r2SCAN ΔSCF on r2SCAN+rVV10 geometries predicts that a C atom (bonded to O and 2 C, and to Ru of the surface; one of 2 alike) of intact adsorbed hexafluoroacetylacetone (enol) on clean RuAl(110) (adsorbed at an areal density of 1.00/nm²) (remark: not checked against measurements) has a core-level C 1s binding-energy shift (relative to C bonded to O and 2 C in gaseous Hhfac, a mean over 2 such atoms, after adding the adsorbate-free surface's work function) of -3.89 eV, an initial-state part of the C 1s shift (relative to C bonded to O and 2 C in gaseous Hhfac, a mean over 2 such atoms, after adding the adsorbate-free surface's work function) of -1.04 eV and a final-state (screening) part of the C 1s shift (relative to C bonded to O and 2 C in gaseous Hhfac, a mean over 2 such atoms, after adding the adsorbate-free surface's work function) of -2.85 eV.